{"formula": "MgCdSSe", "sg": "P3m1", "case": "(11-20) surface, 10.4 Å film", "xc": "RPBE+D3", "ionization energy [eV]": 5.9}
{"formula": "Zr₄CN (010) surface", "sg": "Cmmm, #65", "case": "3.8 Å thick", "xc": "PET-MAD-S 1.6 (machine-learned potential)", "E_surf [J/m2]": 2.1}
{"formula": "ScTaO4", "sg": "I-4m2", "xc": "PBEsol", "cell parameter a [Å]": 3.923, "lattice parameter c [Å]": 10.18}
{"formula": "double perovskite Sr₂AlTaO₆", "sg": "Fm3̄m, #225", "case": "Al_Ta⁰ defect, 40-atom host supercell", "xc": "PBE", "remark": "doubtful: the moment doesn't fit the electron count, so bands are partly filled on this k-mesh", "net spin magnetic moment per cell [μ_B]": 1.332, "largest atomic spin magnetic moment [μ_B]": 0.122}